Simulation summary

Crystal, System, Theory, Remark, Shortest non-bonded adsorbate H to surface O distance [Å]
"SiHMe3 adsorbed on bare α-quartz SiO2(0001), closed by siloxane bridges", "intact molecule, surface coverage 0.70 nm^-2", r²SCAN+rVV10, -, 2.57
"Pt(MeCp)Me3 adsorbed on hydroxylated rutile SnO2(110), with 4.7 terminal OH and 4.7 bridging OH per nm²", "intact molecule, surface coverage 0.78 nm^-2", r²SCAN+rVV10, "the gap nearly closes, so it's sensitive to the cell and method", 2.56